Simulation summary

At the PBEsol level, Zr₂N₂O (I4/mmm) shows a shear modulus (Hill average) of 38.83 GPa, a Young's modulus (Hill average) of 107.6 GPa, an elastic constant C11 of 189.8 GPa, an elastic constant C12 of 131.4 GPa and an elastic constant C13 of 127.5 GPa.

According to PET-OMAD-S (machine-learned potential), PbGe₃Si₈ (P3m1) has a shear modulus (Hill average) of 38.78 GPa, a Young's modulus (Hill average) of 98.88 GPa, an elastic constant C11 of 130.1 GPa, an elastic constant C12 of 45.80 GPa, an elastic constant C13 of 40.87 GPa and an elastic constant C33 of 143.9 GPa.

According to PET-MAD-S 1.6 (machine-learned potential), NaLiS (P42/mmc) has a shear modulus (Hill average) of 15.57 GPa, a Young's modulus (Hill average) of 40.75 GPa, an elastic constant C11 of 64.66 GPa, an elastic constant C12 of 22.69 GPa, an elastic constant C13 of 19.27 GPa and an elastic constant C33 of 67.33 GPa.

According to PET-OMAD-S (machine-learned potential), the Ti-Ta-Al compound TiTaAl₂ (Cmmm) has a shear modulus (Hill average) of 67.43 GPa, a Young's modulus (Hill average) of 172.6 GPa, a Poisson's ratio (Hill average) of 0.280, a longitudinal speed of sound in a polycrystal of 5.487 km/s, a transverse speed of sound in a polycrystal of 3.033 km/s and an elastic Debye temperature of 399.2 K.

According to rVV10, the lithium rhenium bromide Li₂ReBr₆ (R3̄) (remark: not the ground state) has a shear modulus (Hill average) of 10.50 GPa, a Young's modulus (Hill average) of 26.72 GPa, an elastic constant C11 of 44.12 GPa, an elastic constant C12 of 13.57 GPa, an elastic constant C13 of 9.18 GPa and an elastic constant C33 of 28.65 GPa.

According to PBEsol, the barium lead selenide BaPbSe₂ (P4/mmm) has a shear modulus (Hill average) of 23.04 GPa, a Young's modulus (Hill average) of 59.23 GPa, an elastic constant C11 of 77.43 GPa, an elastic constant C12 of 45.96 GPa and an elastic constant C13 of 13.56 GPa.

According to rigid-ion Morse (force field), CaSc2O4 (Fd-3m) has a shear modulus (Hill average) of 42.28 GPa, a Young's modulus (Hill average) of 115.9 GPa, an elastic constant C11 of 181.5 GPa, an elastic constant C12 of 133.9 GPa, an elastic constant C44 of 62.04 GPa and a Poisson's ratio (Hill average) of 0.371.

At the LDA level, CdGaSbTe (R3m) shows a shear modulus (Hill average) of 22.84 GPa, a Young's modulus (Hill average) of 59.41 GPa, an elastic constant C11 of 81.98 GPa, an elastic constant C12 of 32.54 GPa, an elastic constant C13 of 30.28 GPa and an elastic constant C33 of 97.59 GPa.

According to PET-OMat-S+D3(BJ) (machine-learned potential), the magnesium arsenide MgAs₂ (I4₁22) has a shear modulus (Hill average) of 12.60 GPa, a Young's modulus (Hill average) of 34.23 GPa, an elastic constant C11 of 43.82 GPa, an elastic constant C12 of 40.21 GPa, an elastic constant C13 of 30.45 GPa and an elastic constant C33 of 77.02 GPa.

At the PET-OMAD-S (machine-learned potential) level, the Sr-Ir compound Sr₂Ir (Fm3̄m) shows a shear modulus (Hill average) of 18.95 GPa, a Young's modulus (Hill average) of 49.62 GPa, an elastic constant C11 of 93.24 GPa, an elastic constant C12 of 18.41 GPa, an elastic constant C44 of 11.57 GPa and a Poisson's ratio (Hill average) of 0.309.

According to MACE-MPA-0 (machine-learned potential), Cu₂Sn₂As₃Sb (C2) has a shear modulus (Hill average) of 17.86 GPa, a Young's modulus (Hill average) of 48.47 GPa, a Poisson's ratio (Hill average) of 0.357, a longitudinal speed of sound in a polycrystal of 3.770 km/s, a transverse speed of sound in a polycrystal of 1.777 km/s and an elastic Debye temperature of 200.7 K.

At the PET-MAD-S 1.6 (machine-learned potential) level, Rb2MgZnF6 (Fm-3m) shows a shear modulus (Hill average) of 44.60 GPa, a Young's modulus (Hill average) of 112.0 GPa, an elastic constant C11 of 128.9 GPa, an elastic constant C12 of 49.94 GPa, an elastic constant C44 of 48.39 GPa and a Poisson's ratio (Hill average) of 0.255.